Computed values

BCl3 on GaN(0001) with 75% of top Ga sites capped by OH and 25% by H2O, not dissociated, surface concentration 0.95E14 cm-2
functional: ωB97M-V//r2SCAN+rVV10
remark: not checked against measurements; the slab has an unscreened polarization field; the surface is metastable, as it has a lower form; at best metastable, as a reacted form is lower in r2SCAN+rVV10; a bond of the surface opens
adsorption energy (negative if bound): -1.65 eV

β-Si3N4 (P63/m), Ti(i), charge 0, spin 1, about Ci symmetry, nucleus: Si with 4 N at 1.73 to 1.74 Å, 3.47 Å from the atom with the most spin, mean of 2 alike, the higher in isotropic coupling's size of 2 such
functional: DD-PBE0 on HSE06 geometries
remark: this charge is never the stable one; the isotropic part lacks core polarization
Si-29 contact hyperfine constant: -12.3 MHz
anisotropic part b of the silicon-29 hyperfine interaction (where A∥ = a + 2b): -0.45 MHz

bare (111)-oriented rhodium surface, Br atom (bonded to 3 Rh of the surface; one of 3 alike) of reacted SiBr4 (split into BrSi (on Rh) and 3 × Br (on Rh)), surface concentration Γ = 1.01 nm⁻²
functional: RPBE ΔSCF on r2SCAN+rVV10 geometries
remark: its lab check passed, but had no case like this; other products may be lower
Br 3d5/2 binding energy (referenced to the Fermi level, calibrated to one measured line): 69.13 eV

otherwise H-terminated Si(001)-(2×1) with rebonded SB steps, reaction SiH2Cl* + H* → SiH2* + HCl(g) (elimination from an adsorbed fragment; the group's Cl leaves with the other site's H, and its Si atom bonds to that site) at two neighbouring rebonded atoms at a step's foot (Si-SiH2Cl and Si-H), cell cross-section 4.73 nm² parallel to the surface
functional: transition-state theory on HSE06-D3(BJ)//r2SCAN+rVV10
remark: not checked against measurements
decadic logarithm of the kinetic constant for passing over the barrier, k in s⁻¹, at 400 °C: -7.8
decadic logarithm of the kinetic constant for passing over the barrier, k in s⁻¹, at 600 °C: -3.0
decadic logarithm of the kinetic constant for passing over the barrier, k in s⁻¹, at 800 °C: 0.0
decadic logarithm of the kinetic constant for passing over the barrier, k in s⁻¹, at 1000 °C: 2.1

layered hexagonal (held flat) ZnO, clamped to the wurtzite phase's (0001) plane at +1% biaxial strain
functional: r2SCAN+rVV10
remark: not checked against measurements
a: 3.258 Å
unit-cell dimension along the c axis: 4.751 Å

reaction Ru(PhEt)(chd)(g) → Ru(s) + 5/6 cyclo[C(CHCH2)CHCHCHCHCH](g) + C6H6(g) + 4/3 CH4(g), PhEt: ethylbenzene, chd: 1,3-cyclohexadiene
functional: ωB97M(2) with measured sublimation enthalpies
remark: the same calculation in ωB97M-V missed its lab check
enthalpy change of the reaction at 298 K: -0.43 eV

Sn-substituted SiGe (F-43m, Ge-site dopant fraction 6.25%, dopant concentration 1.5×10²¹ cm⁻³), non-SOC calculation, ordered alloy host at its undoped r2SCAN lattice constants, periodic neutral impurity array
functional: TASK on r2SCAN geometries
remark: not checked against measurements
energy of the L valley above the CBM (undoped): 0.541 eV
L-valley energy shift with respect to the CB edge due to doping: 0.053 eV

brookite GeO2, stress-free, space group Pbca
functional: r2SCAN+rVV10
remark: not checked against measurements; the brookite cell's phonons weren't tested
lattice constant along the shortest axis: 4.982 Å
intermediate lattice parameter: 5.293 Å
maximum cell edge length, max(a, b, c): 8.778 Å
Vf.u.: 28.93 Å3
Δr_max from ideal atomic positions: 0.07 Å

gas-phase reaction GeHI3 → GeI3 + H
functional: r2SCAN-D4//PBE0-D3(BJ)
enthalpy of bond dissociation at 298 K: 274.1 kJ mol⁻¹

reaction [NiCl2]2(g) + 4 Si2Cl6(g) → Ni2Si(s) + 7 SiCl4(g)
functional: rev-vdW-DF2
remark: this method missed its lab check, putting depositions too far uphill
reaction energy (electronic): -6.71 eV
reaction free energy at 200 °C with each gas at 1 bar: -7.35 eV
reaction free energy at 300 °C with each gas at 1 bar: -7.46 eV
reaction free energy at 400 °C with each gas at 1 bar: -7.55 eV

gaseous GeH2(NMe2)2, name: bis(dimethylamino)germane
functional: PBE0-D3(BJ)//ωB97X-D3(BJ)
remark: not checked against measurements
vertical ionisation energy (VIE): 7.70 eV
adiabatic ionisation potential (AIP): 7.28 eV

amorphous InGaZnO4 cooled from the melt at 3 K/ps, O atom (neighbours Ga at 1.79 Å (which has 3 O), In at 2.14 Å (5 O), In at 2.25 Å (6 O); 1.99 Å from the defect) at an O vacancy (charge +2; the missing O was bonded to 1 In and 2 Ga; nearest metals Ga at 2.2 Å, In at 2.5 Å, Ga at 2.7 Å, Ga at 3.2 Å and In at 3.7 Å), 1 eV line broadening, absolute energy scale set by the measured peak of ZnO
functional: LAK with a full core hole on r2SCAN geometries
remark: such values missed their lab check; a learned potential made the glass; includes a lasting rearrangement of the glass
E_onset (O K-edge, σ = 0.25 Mb): 531.32 eV
center of gravity of the O K-edge absorption from 528 to 548 eV: 538.07 eV
1st peak energy in O K-XANES (of 3 peaks): 533.0 eV
E_peak (O K-edge XAS, 2nd of 3 peaks): 537.9 eV
hν at O K-edge XAS peak 3 of 3: 544.9 eV

C_Cl in free-standing monolayer BiOCl
functional: r2SCAN+rVV10
remark: the same atoms are lower as another defect; one charge is never the lowest in HSE06 (negative U); such values missed their lab check
(0/-) CTL above the VBM: 1.89 eV
(0/-) CTL below the CBM: 1.31 eV
vacuum-aligned ε(0/-1): -5.82 eV

freestanding ZrO2 membrane with (001) faces and 8 cation layers, derived from the polar oIII polymorph (Pca2_1), 2 H2O added per 27 Å² cell on each of the two surfaces, polar c axis, (+) and (−) faces those of the as-cut slab
functional: one-shot HSE06 on r2SCAN+rVV10 orbitals and geometries
remark: not checked against measurements; the film left that phase as it relaxed, and what it became depends on the search; sensitive to the arrangement of H; the k-mesh can miss a band edge
IP of the P+ surface: 5.93 eV
ionization potential of the negatively polarized surface: 6.60 eV
EA (positive polar face): 0.50 eV
χ (P⁻ surface): 1.16 eV
theoretical band-gap energy (counting any surface states): 5.4 eV

single gas-phase pair of neutral Ru and Sb atoms, for the lowest state found, signed by the polarity of the antimony end
functional: scalar-relativistic r2SCAN
permanent dipole moment (PDM) at R = 0.8 Å: 2.21 D
permanent dipole moment (PDM) at R = 0.9 Å: 0.92 D
permanent dipole moment (PDM) at R = 1 Å: 0.73 D
permanent dipole moment (PDM) at R = 1.1 Å: 0.73 D
permanent dipole moment (PDM) at R = 1.2 Å: 0.37 D
permanent dipole moment (PDM) at R = 1.3 Å: 0.61 D

Ru impurity at the bcc-Mo Σ11(332)[1-10] STGB, one impurity atom per 0.93 nm²
functional: RPBE
remark: the same calculation in r2SCAN missed its lab check
energy change on moving the solute from a substitutional site in bulk Mo to the most stable segregation site: -1.20 eV

α-Al2O3, P(O), M_tot = 1 μ_B at q = +4, M_tot = 0 μ_B at q = +3
functional: HISS
remark: it has rearranged away from the named sites; an unsure charge correction; such values missed their lab check
emission FWHM at 0 K for electron capture in charge state +4: 0.71 eV
PL FWHM (0 K, hole capture, initial charge +3): 0.72 eV

Al(C2H5)I2* → Al(C2H5)I* + I* on the Al-terminated Al3Ti(110) surface
functional: rev-vdW-DF2
transition-state Al–I bond length for the bond being broken: 3.31 Å
ν_imag of the transition state (magnitude, slab frozen): 22 cm⁻¹
q_Bader(ads) at the TS: -1.05 e
ZPE(TS) − ZPE(reactant state): 0.00 eV

otherwise hydrogen-covered (110) surface of silicon, reaction Si2H5* + H* → SiH2* + SiH4(g) (elimination from an adsorbed fragment; the group's SiH3 leaves with the other site's H, and its Si atom bonds to that site) at two bonded surface atoms (Ge-Si2H5 and Ge-H), calculated in a cell of 1.25 square nanometers
functional: r2SCAN+rVV10
d(Si–Ge) of the new bond in the product: 2.35 Å

TiO2 (anatase, 8 f.u.) with 2 of the Ti sites occupied by Ga and 1 of the O sites vacant, most stable ordering identified (C2/m), optimized at zero stress
functional: r2SCAN+rVV10
remark: not checked against measurements; the anatase cell is probably only metastable
mean distance between gallium and its coordinating neighbours: 1.904 Å
shortest Ga bond length: 1.852 Å
effective CN of Ga atoms: 4.7
Δr_max(Ga) from the ideal site: 0.30 Å
mean distance between titanium and its coordinating neighbours: 1.919 Å
shortest Ti bond length: 1.783 Å

near-interface oxygen vacancy in a-Al2O3/a-In3GaZn2O8, mixed Ga/In/Zn coordination (1/2/1), 1.4 Å inside a-In3GaZn2O8 from interface 2
functional: HISS
remark: one site in one model; the glass itself may hold the carrier; not converged with the cell's size; a lower structure may be missing; the same calculation in HSE06 missed its lab check
defect level (+2/0) above EV of a-In3GaZn2O8: 2.77 eV

bare Cu(111), reaction [C6H5N]H* + SiH3(NiPr2) → [C6H5N]SiH3* + HNiPr2 (SiH3(NiPr2) = (diisopropylamino)silane) at a full inhibitor layer of aniline (bound by aniline → C6H6N* + ½ H2; 5.4 per nm²), less one molecule per cell,, 1.48 nm² cell
functional: rev-vdW-DF2//r2SCAN+rVV10
remark: not checked against measurements; other bonds change too
adsorbed-product state energy with respect to the isolated reactants: 1.00 eV
E(separated products) − E(separated reactants): 1.40 eV

gas-phase reaction Mg(nPr)2 → Mg(nPr) + nPr
functional: a collision-limit estimate on ωB97M(2)//PBE0-D3(BJ)
remark: not checked against measurements
log10(k∞,max/s⁻¹) at 200 °C: -6.6
log10(k∞,max/s⁻¹) at 300 °C: -1.9
log10(k∞,max/s⁻¹) at 400 °C: 1.4

reaction Mo(N(CH3)2)* → Mo* + N(CH3)2* on Mo/N-terminated β-Mo2N(001)
functional: r2SCAN+rVV10//rev-vdW-DF2
remark: the same calculation in rev-vdW-DF2 missed its lab check
activation energy (Ea) relative to the adsorbed reactant state: 0.80 eV

bond scission of adsorbed SiH2 that gives SiH* and H* on tungsten (110)
functional: r2SCAN+rVV10//rev-vdW-DF2
remark: the same calculation in rev-vdW-DF2 missed its lab check
activation energy (Ea) relative to the adsorbed reactant state: 0.03 eV

rutile TiO2 (P42/mnm), vacancy of O next to a vacancy of Ti, charge -1, spin 1/2, about C1 symmetry, nucleus: Ti with 6 O at 1.75 to 2.14 Å, 1.98 Å from the atom with the most spin
functional: HSE06
remark: this charge is never the stable one
principal titanium-47 hyperfine parameter closest to zero: 3.98 MHz
principal value of A(⁴⁷Ti) with the second-largest magnitude: 4.37 MHz
⁴⁷Ti hyperfine matrix eigenvalue with the largest absolute value: 4.85 MHz
core spin-polarisation contribution to the ⁴⁷Ti Fermi contact term: -1.46 MHz

gaseous Hf(NH2)(NMe2)3⁻, doublet, anion of: amidotris(dimethylamido)hafnium
functional: ωB97X-D3(BJ)
remark: the ion is at best metastable
shortest distance from the central hafnium atom to a ligand nitrogen atom: 2.094 Å
center-to-ligand d_max(Hf–N): 2.130 Å
N-Hf-N bond angle (min.): 94 degrees
widest N–Hf–N angle: 161 degrees

Ge_In + H near the interface of amorphous HfO2 on amorphous In3GaZn2O8, in the amorphous In3GaZn2O8, 3.3 Å away from interface 1
functional: r2SCAN
remark: one site in one model; one charge is only metastable; the glass itself may hold the carrier; its depth differs with its charge; the same calculation in HSE06 missed its lab check
defect level (+2/+1) above EV of a-In3GaZn2O8: 2.08 eV
defect level (+2/0) above EV of a-In3GaZn2O8: 1.44 eV

substitution equilibrium [Ti(H2O)6]³⁺ + F⁻ ⇄ [TiF(H2O)5]²⁺ + H2O in aqueous medium
functional: r2SCAN-D4/SMD//B3LYP-D4 with 12 explicit outer waters
remark: the same calculation in ωB97M-V/SMD missed its lab check; the method's mean absolute error on like measurements is 1.9 log units
log K for binding at 25 °C: 8.5

amorphous phase of In-Ga-Zn-O with 2:1:1 cation stoichiometry, O atom (bonded to 2 In and 1 Ga at 1.91 to 2.23 Å), quenched structure 1, no defects
functional: r2SCAN with semicore states
remark: such values missed their lab check; a learned potential made the glass
¹⁷O NMR quadrupolar coupling parameter C_Q: 4.10 MHz

Pca2₁ Hf0.5Zr0.5O2 with 12.5% Tb on cation sites, compensated by vacancies on 3.12% of O sites, 0 GPa, Hf14Zr14Tb4O62 quasirandom supercell, single configuration, single domain, 1-axis on the long axis, 3-axis on the polarization vector as defined from cubic fluorite
functional: r2SCAN+rVV10
remark: not checked against measurements
stiffness tensor element c44: 74 GPa
stiffness tensor element c55: 62 GPa
stiffness tensor element c66: 99 GPa

direct conversion of solid Ga2Cl4H2 into Ga2Cl4H2 vapor, molecular solid, C2/c, 2 f.u. per primitive cell
functional: r2SCAN+rVV10//rev-vdW-DF2
remark: the same calculation in rev-vdW-DF2 missed its lab check on differences between like compounds
energy of sublimation in the static-lattice approximation: 87.4 kJ mol⁻¹
molar enthalpy of sublimation at T = 298 K: 82.3 kJ mol⁻¹